Calculated properties

Calculations on gaseous NiCl2(NH3) (name: amminedichloronickel) with G0W0@ωB97X-D3(BJ)//ωB97X-D3(BJ) (remark: not checked against measurements) yield a binding energy of occupied level 19 counted down from the HOMO, degenerate levels counted once of 14.8 eV, a binding energy of occupied level 20 counted down from the HOMO, degenerate levels counted once of 15.6 eV, a binding energy of occupied level 21 counted down from the HOMO, degenerate levels counted once of 18.9 eV, a binding energy of occupied level 22 counted down from the HOMO, degenerate levels counted once of 23.8 eV, a binding energy of occupied level 23 counted down from the HOMO, degenerate levels counted once of 24.1 eV and a binding energy of occupied level 24 counted down from the HOMO, degenerate levels counted once of 30.0 eV.